| crystal | system | functional | remark | result |
|---|---|---|---|---|
| β-Si3N4(10-10) with NH2 and NH coverages of 4.5 and 4.5 nm⁻² | band of the wag of NH2 bonded to Si (mixed with the motion of the slab's own bonds; 6 modes per cell) at the reacting site before the step N-H* + HfCl4 → N-HfCl3* + HCl, computational cell 1.3 nm² in area | PBEsol | not checked against measurements; less sure, as it couples to atoms that were held; rough, from few k-points | total in-plane IR intensity per cell (both components added) 2400 km/mol |
| wurtzite AlN | Sc_{Al}-Ti_{Al} associate, charge -1, spin 1, about Cs symmetry, nucleus: Ti with 4 N at 2.03 to 2.22 Å, part of the defect and with the most spin | PBEsol on HSE06 geometries | not checked against measurements | ⁴⁷Ti quadrupolar coupling constant 15.5 MHz |
| amorphous In-Zn oxide (In:Zn = 1:5) | O atom (bonded to 4 Zn; 3.68 Å from the defect) at interstitial H (charge +1; as a hydroxyl; nearest metals In at 2.5 Å, Zn at 2.5 Å, Zn at 2.6 Å, Zn at 2.8 Å and Zn at 2.8 Å) | HSE06 on r²SCAN geometries | such values missed their lab check; a learned potential made the glass; includes a lasting rearrangement of the glass | ¹⁷O quadrupolar coupling constant C_Q 3.45 MHz |
| SiH2I2* → SiHI2* + H* on Cl-precovered, Si-terminated CoSi2(111) (9.0 Cl/nm²) | slab area 1.12 × 10⁻¹⁴ cm² per cell | RPBE//rev-vdW-DF2 | the surface itself rearranges; the layer rearranges into a higher form than its reference, and a lower one may exist; may include a further rebuilding of the surface; the clean surface's value is doubtful | transition-state energy relative to that on the clean surface, both referenced to the gas phase 2.90 eV |
| H2O(a) → OH(a) + H(a) on Ru(0001) precovered with 1.3 hexafluoroacetylacetonato ligands/nm² | 1.59 nm² cell, hfac: hexafluoroacetylacetonate | harmonic transition-state theory on r²SCAN+rVV10//rev-vdW-DF2 | the same calculation in rev-vdW-DF2 missed its lab check on clean surfaces' barriers; the barrier may be too high, as the path starts above the reactants' lowest state | log10(kf/s⁻¹) at 200 °C 0.4; log10(kf/s⁻¹) at 300 °C 2.7; log10(kf/s⁻¹) at 400 °C 4.4; log10 of the reverse reaction rate per site in s⁻¹ at unit coverages and 300 °C -0.2 |
| the aqueous oxidation of the Ge-Ge bond of Ge(OH)2-Ge on an edge of a ten-atom cage cut from germanium and capped with H, as on a (100) face (a cluster model of germanium) by H2O2 | 3 further explicit waters, etchant at 1 mol/L, an alternative to the lowest path found, multistep oxidation | PBE0-D3(BJ)/SMD//B3LYP-D4 | this method missed its lab check; ωB97M-V's barriers for Ge and SiGe are far above those from measured etch rates | largest free energy barrier at 25 °C measured from the reactants or any preceding minimum 124.0 kJ/mol |
| Si-site B at the coincidence heterointerface of CoSi2(111) (Si termination) with Ti(0001) | one solute atom per 0.86 nm², with Ti strained -2.2% and -2.2% to fit a 7:12 surface-cell match at 10.9° rotation | RPBE | the same calculation in r2SCAN missed its lab check; an idealized interface, with no sites tried inside the Ti; the partner has distorted; the fracture surfaces are metastable; may depend strongly on the coverage; the interface was relaxed in a higher electronic state; the conductor would break within itself first | ΔW_sep per solute atom (Rice-Wang), solute on the CoSi2 fracture surface, negative for embrittlement 0.56 eV |
| rutile GeO2 | Fe_{Ge} defect, charge +1, spin 3/2, about D2h symmetry, nucleus: O with 1 Fe at 1.88 Å and 2 Ge at 1.91 Å, 1.88 Å from the atom with the most spin, mean of 2 alike | HSE06 | - | ¹⁷O isotropic hyperfine coupling constant -3.84 MHz; ¹⁷O anisotropic HFCC A_aniso (A∥ = A_iso + 2A_aniso) 4.49 MHz; ¹⁷O nuclear quadrupole coupling e²Qq/h 8.75 MHz; electric field gradient asymmetry parameter 0.60; integrated spin magnetization in the atom's Voronoi volume -0.017 electrons; Ns↑ − Ns↓ in the atom's PAW sphere 0.001 electrons |